{"formula": "rhombohedral NbAlMg₂O₆", "sg": "No. 146", "xc": "DFT-PBE", "bulk modulus [GPa]": 161}
{"formula": "rhombohedral InScY₂N₄", "sg": "No. 160", "xc": "PET-MAD-S 1.6 (machine-learned potential)", "bulk modulus [GPa]": 166}
{"formula": "CeZr3O8", "sg": "Pm-3m", "xc": "DFT-PBEsol", "bulk modulus [GPa]": 237}
{"formula": "trigonal In₈Te₂Se₃S₃", "sg": "No. 156", "xc": "PET-OMat-S+D3(BJ) (machine-learned potential)", "bulk modulus [GPa]": 27}
{"formula": "hexagonal ZnPbTe₂", "sg": "No. 186", "xc": "DFT (LDA)", "bulk modulus [GPa]": 27}
{"formula": "L12 AuPd₃", "xc": "PET-OMat-S (machine-learned potential)", "bulk modulus [GPa]": 161}
{"formula": "trigonal NiCo₂Mo₂Si₄", "sg": "No. 156", "xc": "DFT-PBEsol", "bulk modulus [GPa]": 203}
{"formula": "hexagonal Ag₃Ca₃P₂As", "sg": "No. 189", "xc": "PET-MAD-S 1.6 (machine-learned potential)", "bulk modulus [GPa]": 69}
{"formula": "SeS", "sg": "P4/mmm", "xc": "rev-vdW-DF2", "bulk modulus [GPa]": 78}
{"formula": "orthorhombic AlY₂LaO₆", "sg": "No. 36", "xc": "SevenNet-0 (machine-learned potential)", "bulk modulus [GPa]": 121}
{"formula": "cubic In₄AsN₃", "sg": "No. 215", "xc": "r2SCAN+rVV10", "bulk modulus [GPa]": 110}
{"formula": "SrSi2", "sg": "P4332", "xc": "PET-MAD-S 1.6 (machine-learned potential)", "bulk modulus [GPa]": 61, "experiment": "bulk modulus 50.3 GPa (SrSi2 type)"}
{"formula": "tetragonal Cd₂Mg₄P₂ICl₅", "sg": "No. 139", "xc": "PET-OMat-S (machine-learned potential)", "bulk modulus [GPa]": 48}
{"formula": "orthorhombic Al₂CuCo", "sg": "No. 65", "xc": "MACE-MPA-0 (machine-learned potential)", "bulk modulus [GPa]": 116}
{"formula": "orthorhombic In₄Pd", "sg": "No. 68", "xc": "MACE-MPA-0 (machine-learned potential)", "bulk modulus [GPa]": 42}
{"formula": "tetragonal Na₃KSe₂", "sg": "No. 115", "xc": "DFT-PBE", "bulk modulus [GPa]": 21}
{"formula": "NaLiTaNbO6", "sg": "R3", "xc": "DFT-PBEsol", "bulk modulus [GPa]": 117}
{"formula": "monoclinic MnBa₂O₃", "sg": "No. 15", "xc": "DFT-PBE", "remark": "not the ground state", "bulk modulus [GPa]": 69}
{"formula": "cubic lithium zinc phosphide (LiZnP)", "sg": "No. 216", "xc": "DFT-r2SCAN", "bulk modulus [GPa]": 70}
{"formula": "cubic Ag₃CuBr₄", "sg": "No. 215", "xc": "GFN1-xTB (tight binding)", "bulk modulus [GPa]": 41}
{"formula": "orthorhombic Cd₂Ni₃Co₃N₂", "sg": "No. 47", "xc": "DFT-PBEsol", "bulk modulus [GPa]": 209}
{"formula": "orthorhombic ZrHfN", "sg": "No. 31", "xc": "PET-OMat-S (machine-learned potential)", "remark": "doubtful: the cell is unstable against strain in DFT", "bulk modulus [GPa]": 175}
{"formula": "orthorhombic In₂Cu₃Pd₃", "sg": "No. 25", "xc": "PET-MAD-S 1.6 (machine-learned potential)", "bulk modulus [GPa]": 124}
{"formula": "Cs2Na2SiO4", "sg": "P-1", "xc": "MACE-MPA-0 (machine-learned potential)", "bulk modulus [GPa]": 31}
{"formula": "rhombohedral Al₄C₂Si", "sg": "No. 166", "xc": "DFT-PBE", "bulk modulus [GPa]": 117}
{"formula": "cubic Ag₆SbAsO₈", "sg": "No. 195", "xc": "SevenNet-0 (machine-learned potential)", "bulk modulus [GPa]": 70}
{"formula": "monoclinic InB₂Al₃P₆", "sg": "No. 8", "xc": "DFT-PBEsol", "bulk modulus [GPa]": 96}
{"formula": "monoclinic Ga₂Al₆PAs₇", "sg": "No. 8", "xc": "MACE-MPA-0 (machine-learned potential)", "bulk modulus [GPa]": 81}
{"formula": "tetragonal V₂LuYO₈", "sg": "No. 82", "xc": "SevenNet-l3i5 (machine-learned potential)", "bulk modulus [GPa]": 149}
{"formula": "tetragonal ZnMgO₂", "sg": "No. 115", "xc": "DFT-PBEsol", "bulk modulus [GPa]": 133}
{"formula": "trigonal Al₃NiPt", "sg": "No. 156", "xc": "DFT-PBE", "bulk modulus [GPa]": 139}
{"formula": "Mg2Zn2Br3Cl5", "sg": "P1", "xc": "PET-OMat-S+D3(BJ) (machine-learned potential)", "bulk modulus [GPa]": 23}